DFT results

Hf<sub>2</sub>ZrTiN<sub>4</sub> (P2/m) | SCAN (remark: doubtful: it includes the strain energy of another functional's geometry) | formation energy from the elements: -1.96 eV/atom
AlCu (11-20) (R-3m), 5.6 Å thick film | DFT (PBE) | workfunction: 4.01 eV